DFT results

amorphous indium gallium zinc oxide with an atomic ratio of In:Ga:Zn = 2:3:1, H atom (neighbours Ga at 1.54 Å (which has 3 O); nearest O at 2.64 and 2.77 Å) at an O vacancy with one H 2.3 Å away (charge 0; as H on metal; the missing O was bonded to 2 Ga and 1 Zn; the metals nearest to the vacant site are Ga at 1.6 Å, Zn at 2.6 Å, Ga at 2.9 Å, Zn at 3.4 Å and Ga at 3.4 Å) / DFT (r2SCAN) (remark: not checked against measurements; a learned potential made the glass; this form is never the stable one in HSE06) / isotropic hyperfine constant A_iso of ¹H 36.8 MHz / A_min(¹H) (hyperfine principal value of smallest magnitude) 33.1 MHz / A_mid(¹H) (hyperfine principal value of intermediate magnitude) 34.2 MHz / largest-magnitude eigenvalue of the ¹H hyperfine matrix 43.1 MHz
amorphous Ga-Zn oxide (Ga:Zn = 1:1), H that isn't a hydroxyl's at an O vacancy holding one H (charge 0; with one electron trapped on metals) / LAK on r2SCAN geometries (remark: not checked against measurements; a learned potential made the glass; such forms are almost never the stable ones; some sites may ionize in a larger cell; some sites aren't minima in HSE06) / isotropic ¹H hyperfine coupling, mean over the 12 sites where it's bonded to 1 Ga and 1 Zn 67 MHz / ¹H isotropic hfc, mean over 9 sites where it bonds to 2 Zn 56 MHz
amorphous indium gallium zinc oxide with an atomic ratio of In:Ga:Zn = 1:1:2, H atom (neighbours Ga at 1.66 Å (which has 4 O), In at 2.17 Å (4 O); nearest O at 2.38 and 2.51 Å) at an O vacancy with one H 2.2 Å away (charge 0; as H on metal; the missing O was bonded to 2 Ga and 1 Zn; the metals nearest to the vacant site are Ga at 1.9 Å, Zn at 2.5 Å, Ga at 2.7 Å, Zn at 3.1 Å and Zn at 3.2 Å) / LAK on r2SCAN geometries (remark: not checked against measurements; a learned potential made the glass; this form is never the stable one in HSE06) / isotropic hyperfine constant A_iso of ¹H 18.2 MHz / A_min(¹H) (hyperfine principal value of smallest magnitude) 16.3 MHz / A_mid(¹H) (hyperfine principal value of intermediate magnitude) 16.5 MHz / largest-magnitude eigenvalue of the ¹H hyperfine matrix 21.6 MHz
amorphous In-Zn oxide (In:Zn = 5:1), H that isn't a hydroxyl's at an O vacancy holding one H (charge 0; with one electron trapped on metals) / HSE06 on r2SCAN geometries (remark: not checked against measurements; a learned potential made the glass; such forms are almost never the stable ones; most sites may ionize in a larger cell; some sites ionize in HSE06; some sites have a separate and much higher structure than the next lower charge's) / ¹H isotropic hyperfine coupling a_iso averaged over 7 sites 43 MHz / minimum isotropic ¹H hyperfine coupling constant over 7 sites 15 MHz / ¹H isotropic hyperfine parameter (upper end of the range over 7 sites) 74 MHz / SD (1σ) of ¹H a_iso over 7 sites 23 MHz
amorphous indium gallium zinc oxide with an atomic ratio of In:Ga:Zn = 1:1:4, H atom (neighbours Zn at 1.60 Å (which has 3 O), Zn at 1.89 Å (4 O); nearest O at 2.78 and 2.78 Å) at an O vacancy holding one H (charge 0; as H on metal; the missing O was bonded to 1 Ga and 2 Zn; nearest metals Zn at 1.7 Å, Ga at 1.8 Å, Zn at 2.1 Å, Zn at 3.1 Å and Zn at 3.2 Å) / LAK on r2SCAN geometries (remark: not checked against measurements; a learned potential made the glass; it may ionize in a larger cell; this form is never the stable one in HSE06) / isotropic hyperfine constant A_iso of ¹H 141 MHz / A_min(¹H) (hyperfine principal value of smallest magnitude) 138 MHz / A_mid(¹H) (hyperfine principal value of intermediate magnitude) 139 MHz / largest-magnitude eigenvalue of the ¹H hyperfine matrix 147 MHz
amorphous InZnO_x (In/Zn = 2/1), H that isn't a hydroxyl's at an O vacancy holding one H (charge 0; with one electron trapped on metals) / LAK on r2SCAN geometries (remark: not checked against measurements; a learned potential made the glass; such forms are almost never the stable ones; most sites may ionize in a larger cell; some sites aren't minima in HSE06; some sites ionize in HSE06; some sites have a separate and much higher structure than the next lower charge's) / ¹H isotropic hyperfine coupling a_iso averaged over 11 sites 78 MHz / minimum isotropic ¹H hyperfine coupling constant over 11 sites 25 MHz / ¹H isotropic hyperfine parameter (upper end of the range over 11 sites) 211 MHz / SD (1σ) of ¹H a_iso over 11 sites 64 MHz / ¹H isotropic hfc, mean over 4 sites where it bonds to 2 In 110 MHz / isotropic ¹H hyperfine coupling, mean over the 3 sites where it's bonded to 1 In and 2 Zn 42 MHz
a-InGaZnO₄ (cooling rate 3 K/ps), H atom (neighbours Ga at 1.68 Å (which has 3 O), Ga at 1.98 Å (3 O); nearest O at 2.64 and 2.79 Å) at an O vacancy holding one H (charge 0; as H on metal; the missing O was bonded to 1 In and 2 Ga; nearest metals Ga at 1.8 Å, Ga at 2.2 Å, In at 2.4 Å, In at 3.2 Å and In at 3.7 Å) / LAK on r2SCAN geometries (remark: not checked against measurements; a learned potential made the glass; it may ionize in a larger cell; this form is never the stable one in HSE06) / isotropic hyperfine constant A_iso of ¹H 8.0 MHz / A_min(¹H) (hyperfine principal value of smallest magnitude) 6.7 MHz / A_mid(¹H) (hyperfine principal value of intermediate magnitude) 7.0 MHz / largest-magnitude eigenvalue of the ¹H hyperfine matrix 10.3 MHz
amorphous InGaO_x (In/Ga = 1/5), H atom (nearest O at 0.982 and 2.42 Å; its O has Ga at 1.92 Å (which has 3 O), In at 2.13 Å (6 O)) at an O vacancy with one H 3.1 Å away (charge 0; as a hydroxyl; the missing O was bonded to 1 In and 2 Ga; the metals nearest to the vacant site are Ga at 1.5 Å, Ga at 1.5 Å, Ga at 3.0 Å, In at 3.0 Å and In at 3.4 Å) / HSE06 on r2SCAN geometries (remark: not checked against measurements; a learned potential made the glass; this form is never the stable one in HSE06) / isotropic hyperfine constant A_iso of ¹H -26.1 MHz / A_min(¹H) (hyperfine principal value of smallest magnitude) 17.5 MHz / A_mid(¹H) (hyperfine principal value of intermediate magnitude) -44.6 MHz / largest-magnitude eigenvalue of the ¹H hyperfine matrix -51.3 MHz
amorphous InZnO_x (In/Zn = 1/1), H atom (neighbours Zn at 1.61 Å (which has 3 O), Zn at 1.66 Å (2 O); nearest O at 2.77 and 2.81 Å) at an O vacancy holding one H (charge 0; as H on metal; the missing O was bonded to 1 In and 2 Zn; nearest metals Zn at 1.8 Å, Zn at 1.9 Å, In at 2.7 Å, Zn at 3.2 Å and Zn at 3.7 Å) / LAK on r2SCAN geometries (remark: not checked against measurements; a learned potential made the glass; this form is never the stable one in HSE06) / isotropic hyperfine constant A_iso of ¹H 32 MHz / A_min(¹H) (hyperfine principal value of smallest magnitude) 30.2 MHz / A_mid(¹H) (hyperfine principal value of intermediate magnitude) 30.8 MHz / largest-magnitude eigenvalue of the ¹H hyperfine matrix 35.1 MHz
amorphous GaZnO_x (Ga/Zn = 5/1), H atom (no metal; nearest O at 2.62 and 2.70 Å; H at 0.746 Å) at an O vacancy with two H 2.3 and 2.4 Å away (charge +1; as H2; the missing O was bonded to 3 Ga; the metals nearest to the vacant site are Ga at 1.7 Å, Ga at 2.6 Å, Ga at 2.8 Å, Ga at 2.9 Å and Ga at 3.4 Å) / HSE06 on r2SCAN geometries (remark: not checked against measurements; a learned potential made the glass; this form is never the stable one in HSE06) / isotropic hyperfine constant A_iso of ¹H 10.2 MHz / A_min(¹H) (hyperfine principal value of smallest magnitude) 8.3 MHz / A_mid(¹H) (hyperfine principal value of intermediate magnitude) 8.9 MHz / largest-magnitude eigenvalue of the ¹H hyperfine matrix 13.4 MHz
amorphous indium gallium zinc oxide with an atomic ratio of In:Ga:Zn = 4:2:3, H that isn't a hydroxyl's at an O vacancy holding one H (charge 0; with one electron trapped on metals) / LAK on r2SCAN geometries (remark: not checked against measurements; a learned potential made the glass; such forms are almost never the stable ones; most sites may ionize in a larger cell; some sites have a separate and much higher structure than the next lower charge's) / ¹H isotropic hyperfine coupling a_iso averaged over 12 sites 102 MHz / minimum isotropic ¹H hyperfine coupling constant over 12 sites 5.0 MHz / ¹H isotropic hyperfine parameter (upper end of the range over 12 sites) 355 MHz / SD (1σ) of ¹H a_iso over 12 sites 94 MHz